When an O vacancy with added NH near the interface of amorphous Al2O3 on β-Ga2O3(-201) (1.1 Å into the β-Ga2O3 from interface 1) is calculated with HISS (remark: one site in one model; shallow levels aren't counted; the passivant doesn't stay bonded at the defect; includes a wider rearrangement of the stack), the stable charge with the Fermi level at the VBM of β-Ga2O3 is 2 e and the favored defect charge state with the Fermi level at EC of β-Ga2O3 is 0.00 e.